Simulation summary

Q: What does r2SCAN give for the (100) facet of tetragonal Pt2LaGe2 (outermost layer Pt2LaGe2, subsurface Pt2LaGe2)?
A: The work function is 4.07 eV.

Q: What does r2SCAN give for the (110) surface of ZnGa2GeN4 (space group I-42m) (ending in ZnGeN2 over N, from the bulk band edges)?
A: The ionization potential is 6.13 eV.

Task: estimate the r2SCAN result for the (110) facet of RuTaSb (space group F-43m, cubic) (outermost layer RuTaSb, subsurface RuTaSb, from the bulk band edges).
Answer: electron affinity 3.63 eV

Q: What does r2SCAN+rVV10 give for CuSiO3 (space group Pmma, orthorhombic)?
A: The energy above hull is 56 meV/atom, the cohesive energy is 5.60 eV/atom and the density is 4.14 g/cm³.

Q: What does r2SCAN with HSE06 band edges give for a Li dopant on a Sr site in double perovskite NbDySr2O6?
A: The emission width at 300 K (electron capture at charge 0) is 0.72 eV.

Task: estimate the r2SCAN result for the (001) facet of MgSrB2O5 (space group P21/c, monoclinic) (outermost layer O, subsurface Sr).
Answer: outer atoms move out from slab middle (O) -0.02 Å

Task: estimate the HSE06 result for a S dopant on an O site complexed with an Al dopant on a Ga site in beta-Ga2O3 (space group C2/m, monoclinic) (remark: Al_Ga–S_O(+6) can rearrange into a lower defect; Al_Ga–S_O(+6) may not be converged; the host may rearrange around Al_Ga–S_O(+6); shallow levels aren't counted).
Answer: highest stable charge 6 e

Q: What does r2SCAN+rVV10 with HSE06 band edges give for a Li dopant on a Cd site in CdMgTe2 (space group P-4m2, tetragonal) (remark: further charges may be stable)?
A: The emission width at 300 K (electron capture at charge 0) is 0.39 eV.